Calculated properties

Compound; Symmetry; System; Theory; Remark; Calculated electronic band gap [eV]; measured
Ag2HgSnTeSe3; Cm; -; HISS; -; 0.58; -
LiSnBr3; P21/m; +3.38% shear strain between [100] and [010]; hybrid DFT (HSE06); -; 3.29; -
Al2As2BiGa; I-4m2, No. 119; at the lattice parameters of GaAl2As2Sb; hybrid DFT (HSE06); -; 1.19; -
PtNi2Co3; P4/mmm; on the lattice of PtNi2Al3; hybrid DFT (HSE06); -; 0.00; -
Be2Cd2S3Se; R3m, No. 160; [1-100] axis strained uniaxially by -0.5%; hybrid DFT (HSE06); -; 2.62; -
chalcopyrite magnesium germanium diarsenide; -; at a pressure of 3 GPa; MS-PBEl; -; 1.31; -
As3BGa2; I-4m2, No. 119; biaxial ε∥ = +1.5%, (001) plane; HSE12; -; 1.54; -
ScIn3O6; R3; on the lattice of YIn3O6; hybrid DFT (HSE06); -; 3.31; -
GeHf3O8; I-42m, No. 121; -; DD-RSH-CAM; -; 7.49; -
As6Ga7N; R3, No. 146; at the lattice parameters of Al7NAs6; DFT (r2SCAN); -; 0.74; -
Ba3Nb2O9Sr; P-3m1, No. 164; +3% strain along the [11-20] axis, no transverse cell relaxation; GW (G0W0 from HSE06); -; 4.91; -
CoCuPt8; Cmmm, No. 65; -; PBEsol+DMFT; -; 0.00; -
AgIrSc2; Fm-3m, No. 225; -; HSEsol; -; 0.00; -
orthorhombic nickel monogermanide; Pnma, No. 62; [001] axis strained uniaxially by +1%; hybrid DFT (HSE06); -; 0.00; -
BeS (beryllium monosulfide); P-3m1, No. 164; -; N12; -; 3.86; BeS (F-43m): band gap 5.5 eV
Sc2CoAg; P4/mmm; at 1.5 GPa; hybrid DFT (HSE06); -; 0.00; -
HgMg3Se2Te2; P3m1, No. 156; -; hybrid DFT (HSE06); -; 1.44; -
Cu2PbS2Se2Zn; Fmm2, No. 42; at the lattice parameters of Cu2ZnGeS2Se2; DFT (r2SCAN); -; 0.00; -
Ca3GaO; Pm-3m; -; DFT (PBEsol); -; 0.00; -
MgZnK2F6; Fm-3m; on the lattice of MgZnTl2F6; hybrid DFT (HSE06); -; 7.74; -
Al2Pd2TaV; P-4m2, No. 115; -; AM05; doubtful: the gap is so narrow that the bands may be crossed or inverted; 0.09; -
purple plague (gold dialuminide); Fm-3m, No. 225; biaxial ε∥ = -0.5%, (111) plane; SCAN; -; 0.00; unstrained AuAl2 (Fm-3m): band gap 0 eV (a metal, no gap)
Ba3NiO4; R-3c; -1.2% uniaxial strain along [11-20]; hybrid DFT (HSE06); -; 3.52; -
Hf2Rh; P-3m1; -; DFT (r2SCAN); -; 0.00; Hf2Rh (Ti2Ni type, Fd-3m): band gap 0 eV (a metal, no gap)
MgSeTe2Zn2; Imm2, No. 44; -; hybrid DFT (HSE06); -; 2.17; -
AuAlS2; P42/m; -; LDA (VWN); -; 2.76; -
CdHg2S5Zn2; R3m, No. 160; -; DSH; -; 1.82; -
CdO6STi; P312, No. 149; -; B3LYP; -; 3.71; -
CSn2; I-4m2, No. 119; -; r2SCAN+rVV10; -; 0.00; -
LaO2Y; R-3m, No. 166; at a pressure of 4.5 GPa; hybrid DFT (HSE06); -; 0.00; -
Bi2O4Sr; R-3m, No. 166; -; evGW0@r2SCAN; -; 3.32; -
Ga2Se2Te; I4_1md, No. 109; -; B3PW91; -; 2.95; -